Computed values

formula; symmetry; case; theory; result; expt.
Al4 Ir1; No. 12; at 10 GPa; LDA; electronic DOS in a window of about ±0.2 eV centered on the Fermi energy 0.304 states/eV per atom; -
8H-ZnS; -; -1% biaxial strain in the (0001) plane; PBE; theoretical energy gap 2.06 eV; unstrained ZnS (8H, P63mc): band gap = 3.83 eV
ordered GeS0.2Te0.8; No. 8; +1.2% biaxial strain in the (001) plane; GLLB-SC; directionally averaged hole effective mass (harmonic mean) 0.292 mₑ; -
In3 O6 Sc1; No. 146; on the lattice of In3GaO6; PBEsol; "avg. NN distance r_NN 2.072 angstrom; ⟨d⟩ from the Sc site to its 6 NNs 2.098 angstrom"; -